- dissociation of adsorbed PH3 into PH2* and H* on Si-terminated t-MoSi2(112) (tetragonal): harmonic transition-state theory on r²SCAN+rVV10//rev-vdW-DF2 (remark: the same calculation in rev-vdW-DF2 missed its lab check on barriers; the saddle has no imaginary mode on a rigid slab) log₁₀ of the forward rate constant kf (s⁻¹) at 200 °C 8.8, log₁₀ of the forward rate constant kf (s⁻¹) at 300 °C 9.2, log₁₀ of the forward rate constant kf (s⁻¹) at 400 °C 9.5, base-10 logarithm of the per-site reverse rate constant in s⁻¹ at 300 °C and unit coverages 1.4, log10 of the reaction probability per incident gas molecule at 300 °C -0.3
- amorphous In-Ga-Zn-O (In:Ga:Zn = 2:1:2), Zn atom (bonded to 4 O; 3.49 Å from the defect) at an O vacancy (charge +2; the missing O was bonded to 1 Ga and 3 Zn; nearest metals Ga at 2.1 Å, Zn at 2.2 Å, Zn at 2.3 Å, Zn at 2.7 Å and Zn at 3.2 Å): LAK on r²SCAN geometries (remark: such values missed their lab check; a learned potential made the glass; includes a lasting rearrangement of the glass) nuclear quadrupole coupling constant C_Q of ⁶⁷Zn -17.8 MHz
- gas-phase reaction [GaCl2(NEt2)]2 → 2 GaCl2(NEt2): ωB97M(2)//PBE0-D3(BJ) (remark: not checked against measurements) 298 K dissociation enthalpy 247.9 kJ mol⁻¹
- amorphous In-Ga-Zn-O (In:Ga:Zn = 1:4:1), Ga atom (bonded to 4 O; 3.15 Å from the defect) at interstitial H (charge -1; as H on metal; nearest metals Ga at 1.6 Å, Ga at 2.9 Å, Ga at 3.1 Å, In at 3.2 Å and In at 3.2 Å): r2SCAN meta-GGA (remark: such values missed their lab check; a learned potential made the glass; usually not the lowest form at this charge; includes a lasting rearrangement of the glass) ⁷¹Ga quadrupolar coupling constant C_Q 11.0 MHz, asymmetry ηQ of the quadrupole coupling tensor 0.84
- CHCHC adspecies on the Si termination of NiSi2(111): RPBE//rev-vdW-DF2 (remark: the same calculation in rev-vdW-DF2 missed its lab check) formation energy ΔEf with respect to gaseous CH4 and H2 4.87 eV
- the Σ27 (552)[1-10] symmetric tilt grain boundary in bcc W: r2SCAN meta-GGA radius of the largest interstitial hole, to the nearest nucleus 2.11 Å
- bare NiAl(110), surface Ni atom (bonded to 6 Al and 3 Ni, and to Mo of the adsorbate; 0.3 Å below the adsorbate-free surface's top heavy atom) beside intact adsorbed MoF6, coverage 1.08 per nm²: r²SCAN+rVV10 (remark: partly dissociated, with a bond stretched by over 18%) min. Ni-Al bond distance 2.27 Å, largest bonded Ni–Al distance 2.61 Å, r(Ni-Ni) 2.66 Å, Ni–Mo bond length to the adsorbate 2.46 Å
- amorphous In-Ga oxide (In:Ga = 3:1), In atom (with a share of the trapped electrons; neighbours O at 2.12, 2.13, 2.14 and 2.34 Å; nearest metal In at 3.00 Å; 1.79 Å from the defect) at an O vacancy (charge 0; the missing O was bonded to 3 In; nearest metals In at 1.8 Å, In at 2.2 Å, In at 2.3 Å, In at 2.8 Å and Ga at 3.8 Å): r²SCAN ΔSCF (remark: not checked against measurements; a learned potential made the glass) XPS chemical shift ΔEb of the In 3d level relative to its mean in the defect-free film -0.23 eV
- gaseous MnH(CO)5, name: pentacarbonylhydridomanganese: PBE0-D3(BJ)//ωB97X-D3(BJ) (remark: not checked against measurements) EA (adiabatic) 0.53 eV, negative-ion vertical detachment energy 2.07 eV
- bare RuAl(110) surface, surface Ru atom (bonded to 6 Al and 4 Ru, and to N and Hf of the adsorbate; 0.2 Å above the adsorbate-free surface's top heavy atom) beside intact adsorbed HfCp(NMe2)3, θ = 1.00 nm⁻²: r²SCAN ΔSCF on r²SCAN+rVV10 geometries (remark: its lab check passed, but had no case like this; partly dissociated, with a bond stretched by over 18%; its calibration, in a metal, may not carry over; at best metastable, as a reacted form is lower) Ru 3d5/2 XPS peak position on a Fermi-referenced binding-energy scale calibrated with one measured line 278.97 eV
- low-density a-InGaZnO4 (ρ = 4.75 g/cm³), Ga atom (bonded to 4 O; 3.42 Å from the defect) at an O vacancy (charge +2; the missing O was bonded to 1 In, 1 Ga and 1 Zn; nearest metals Ga at 2.1 Å, In at 2.5 Å, Zn at 2.5 Å, In at 3.3 Å and Ga at 3.4 Å): r2SCAN meta-GGA (remark: such values missed their lab check; a learned potential made the glass) ⁷¹Ga quadrupolar coupling constant C_Q -12.0 MHz, asymmetry ηQ of the quadrupole coupling tensor 0.73
- third transition state in the aqueous cleavage of the Si-Si bond of SiF2-Si on an edge of a ten-atom cage cut from silicon and capped with H, as on a (100) face (a cluster model of silicon) by water, 3 further explicit waters, in pure water, associative path; at this point: 2 H transfers: ωB97M-V/SMD//B3LYP-D4 IAO-derived charge of the silicon center 1.65 e, IAO partial charge of the leaving silicon atom -0.26 e
- amorphous Ga-Zn oxide (Ga:Zn = 1:2), Ga atom (bonded to 4 O; 3.45 Å from the defect) at interstitial H (charge -1; as H on metal; nearest metals Ga at 1.5 Å, Zn at 2.2 Å, Zn at 2.3 Å, Zn at 2.9 Å and Zn at 3.4 Å): HSE06 on r²SCAN geometries (remark: such values missed their lab check; a learned potential made the glass; usually not the lowest form at this charge) ⁷¹Ga quadrupolar coupling constant C_Q 24.6 MHz
- In-doped wurtzite GaN with In on 50% of cation sites, zero external stress, random alloy modelled by one Ga24In24N48 SQS: r²SCAN+rVV10 average Bader charge of Ga 1.65 e, average Bader charge of In 1.56 e, average Bader charge of N -1.61 e
- SiH4 on a-HfO2 with 6.7 F per nm², intact molecule, surface coverage 0.84 nm^-2: ωB97M-V//r²SCAN+rVV10 (remark: not checked against measurements; one small patch, and a learned potential made the glass; the surface is metastable, as it has a lower form) binding energy to the surface (negative if bound) -0.53 eV
- oxygen vacancy near the Al2SiO5/GaN(0001) interface, 5.0 Å into the amorphous Al2SiO5 from interface 1, the Ga face, (0001), of GaN against Al2SiO5, total charge +1, reaction: H in the O vacancy → the vacancy + H on a nearby anion: r2SCAN meta-GGA (remark: one path at one site in one model; the products have a lower arrangement; only H's modes are counted, with one too many at the saddle; not checked against measurements) change in forward barrier height due to zero-point energy, for hydrogen 0.055 eV, zero-point vibrational energy (ZPVE) correction to the forward barrier height, deuterium case 0.039 eV, zero-point vibrational energy correction to the reverse activation barrier, ordinary hydrogen (¹H) -0.025 eV, ΔE_ZPE,rev (D) -0.018 eV, zero-point energy correction to the reaction energy, with hydrogen 0.080 eV, difference in zero-point energy between products and reactants, with deuterium 0.057 eV